Simulation summary

When MnPd5Cu2 (I4/mmm, No. 139) is calculated with DFT (r2SCAN), the mean Bader basin volume (Mn) is 10.9 Å³, the mean Bader basin volume (Pd) is 15.8 Å³ and the mean Bader basin volume (Cu) is 11.6 Å³.
When Sc2Pt2Ga (Immm, No. 71) is calculated with DFT (r2SCAN), the interband ε2 (0.5 eV) is 62, the interband ε2 (0.75 eV) is 30, the interband ε2 (1 eV) is 21, the interband ε2 (1.25 eV) is 15, the interband ε2 (1.5 eV) is 13 and the interband ε2 (2 eV) is 12.
When Fe2Pd5Au2 (C2/m, No. 12) is calculated with DFT (r2SCAN), the elastic constant (C46) is 5.5 GPa.
We ran DFT (r2SCAN) on Mn4Rh3Pt (R-3m, No. 166) and found that its shear modulus is 81.9 GPa, its Young's modulus is 213 GPa, its Poisson ratio is 0.30, its density is 10.5 g/cm³, its hydrostatic bulk modulus is 176 GPa and its universal anisotropy index is 0.93.
When Zr10Al3Sb3 (P-62m, No. 189) is calculated with DFT (r2SCAN), the volume is 21.7 Å³/atom.
When Ca6Pd2N (P21/c, No. 14) is calculated with DFT (r2SCAN), the elastic constant (C44) is 25.4 GPa, the elastic constant (C55) is 17.6 GPa, the elastic constant (C66) is 19.7 GPa, the elastic constant (C15) is -1.8 GPa, the elastic constant (C25) is -1.1 GPa and the elastic constant (C35) is 0.3 GPa.
When LaFe2Ni3 (P6/mmm, No. 191) is calculated with DFT (r2SCAN), the colour CIELAB (L*) is 81, the colour CIELAB (a*) is 1, the colour CIELAB (b*) is -2 and the colour CIELAB (C*) is 2.
When C6H4N6 (P21/c) is calculated with r2SCAN+rVV10, the electron mass (along b) is 3.2 m_e, the electron mass (at 7° from c) is 5.5 m_e and the electron mass (at 7° from the normal to the bc plane) is 30 m_e.